underdense amorphous InGaZnO4 of density 5.53 g/cm³, O atom (bonded to 1 In, 1 Ga and 1 Zn; to 1 In, 1 Ga and 2 Zn without the defect; 2.85 Å from the defect) at an O vacancy holding one H (charge -1; as H on metal; the missing O was bonded to 1 In and 2 Zn; nearest metals Zn at 1.2 Å, In at 1.9 Å, Zn at 2.1 Å, Ga at 3.1 Å and Zn at 3.7 Å) | r2SCAN (remark: such values missed their lab check; a learned potential made the glass; metals trap two of the electrons, and in HSE06 such forms are almost never as stable as charge +1; includes a lasting rearrangement of the glass) | ¹⁷O C_Q 3.88 MHz | EFG asymmetry parameter η 0.86